ωB97X-D3(BJ) run on gaseous Cu(PH3)⁺, singlet, cation of: (phosphine)copper finished: Cu-P distance = 2.224 Å
ωB97X-D3(BJ) run on gaseous Cu(PF3), name: (trifluorophosphine)copper finished: Cu-P distance = 2.292 Å
ωB97X-D3(BJ) run on gaseous Cu(PH3), name: (phosphine)copper finished: Cu-P distance = 2.318 Å